Computed values

## La4YIn5 (P4/mmm), (110) face, t_film = 10.8 Å
optB88-vdW results
electronic DOS in a window of about ±0.2 eV centered on the Fermi energy: 0.847 states/eV per atom

## MgNbCo2 (Fm-3m), (110) face, t_film = 6.3 Å
LDA results
electronic DOS in a window of about ±0.2 eV centered on the Fermi energy: 1.005 states/eV per atom
largest atomic spin magnetic moment: 0.000 Bohr magnetons

## Fe5Pt3Pd2 (P4/mmm), (101) face, t_film = 10.6 Å
MGGAC results
electronic DOS in a window of about ±0.2 eV centered on the Fermi energy: 0.581 states/eV per atom
spin polarization near the Fermi level: -50.38 %
largest atomic spin magnetic moment: 3.362 Bohr magnetons

## YScTe (P4/nmm), (100) face, t_film = 6.3 Å
HLE17 results
electronic DOS in a window of about ±0.2 eV centered on the Fermi energy: 1.351 states/eV per atom

## TiCrIrZn (F-43m), (110) surface, 8.5 Å film
r2SCAN results
remark: doubtful
electronic DOS in a window of about ±0.2 eV centered on the Fermi energy: 0.619 states/eV per atom
spin polarization near the Fermi level: 4.42 %
largest atomic spin magnetic moment: 3.602 Bohr magnetons

## Co3Ni (R-3m), (11-20) face, t_film = 4.9 Å
HSE03 results
electronic DOS in a window of about ±0.2 eV centered on the Fermi energy: 0.273 states/eV per atom
spin polarization near the Fermi level: 8.36 %
largest atomic spin magnetic moment: 2.206 Bohr magnetons

## Y5InTe4 (I4/m), (001) face, t_film = 9.1 Å
HISS results
electronic DOS in a window of about ±0.2 eV centered on the Fermi energy: 0.309 states/eV per atom

## CaRhBi2 (P4/nmm), (101) face, t_film = 8.2 Å
HSE06 results
electronic DOS in a window of about ±0.2 eV centered on the Fermi energy: 0.246 states/eV per atom